Calculated properties

ωB97X-D3(BJ) gives gaseous HNO3⁺ (doublet, in loosely held pieces, cation of: nitric acid) a shortest N-O distance of 1.110 Å and a shortest O-H distance of 0.976 Å.
ωB97X-D3(BJ) gives gaseous FNO2⁻ (doublet, much stretched, anion of: nitryl fluoride) a shortest N-O distance of 1.207 Å and a N-F distance of 1.971 Å.